Computed values

- Ba2MgPd4Sb3 (space group P-4m2), neutral boron at an interstitial site (B_i), supercell size: 30 atoms, reference: pure elements: hybrid DFT (HSE06) (remark: doubtful: it includes the strain energy of another functional's geometry) formation energy 2.4 eV
- ordered TaAs0.4P0.6 (space group P-6m2), boron-on-phosphorus substitution (BP) (site 2 of 2), 1 out of 9: GAM density of states within about 0.4 eV of the Fermi level 0.359 states/eV per atom
- CdPbS3Sn (space group P3m1), (11-20) facet, t_film = 4.0 Å: DFT-PBEsol electron affinity 3.3 eV
- Ge4Hf2Mn3 (space group Fmmm): DFT (LDA) density of states within about 0.4 eV of the Fermi level 0.561 states/eV per atom, spin polarisation near the Fermi level 13.87 %, largest spin moment on one atom 1.825 μB
- Au8CuIn2 (space group Immm), neutral Cu interstitial, 33-atom cell, from the pure elements: r²SCAN+SOC (remark: doubtful: it includes the strain energy of another functional's geometry) formation energy 0.2 eV
- Sc4TiSb5 (space group I4/mmm), (110) surface, 11.5 Å film: vdW-DF2 (remark: doubtful: it includes the strain energy of another functional's geometry) surface energy 0.4 J/m2
- Mg3SSe2 (space group Immm), (100) facet, t_film = 7.6 Å: DFT (r2SCAN) ionization energy 5.4 eV
- Sr2CoTeO6 (space group P21/c), Ni substituting for Co, 1 in 4: r²SCAN+rVV10 net spin moment of the cell 11 μB, largest spin moment on one atom 2.637 μB
- AsS6Sb3, ultrathin sheet: TASK (remark: doubtful) electron affinity 3.9 eV
- CNSc4 (space group C2/m), (010) facet, t_film = 4.9 Å: DFT-PBEsol surface energy 2.0 J/m2
- PtRu4 (space group P6_3/mmc): DFT (LDA) density of states within about 0.4 eV of the Fermi level 0.900 states/eV per atom
- 4H-S2Sn, arsenic-on-tin substitution (AsSn), 1 out of 8: MGGAC (remark: doubtful) net spin moment of the cell 0.137 μB, largest spin moment on one atom 0.018 μB
- GaPSe4 (space group P-42c), sulfur-on-selenium substitution (SSe), 1 out of 32: r²SCAN+D3(BJ) substitution energy -0.3 eV
- K2SrSnBr6 (space group R3), Ga substituting for Sn, 1 in 4: DD-r²SCANH (remark: doubtful) theoretical widest gap near the Fermi level 2.239 eV
- LaTaO4 (space group Cmc21), In substituting for Ta, 1 in 4: hybrid DFT (HSE06) theoretical widest gap near the Fermi level 2.412 eV, theoretical gap between filled and empty levels 2.064 eV, net spin moment of the cell 2 μB, largest spin moment on one atom 0.830 μB
- Cu3Ni (space group R-3m), (11-20) facet, t_film = 3.7 Å: DFT (r2SCAN) theoretical band gap 0.0 eV; vs expt.: bulk Cu0.75Ni0.25 (alloy, Fm-3m): band gap 0 eV (metallic, no gap)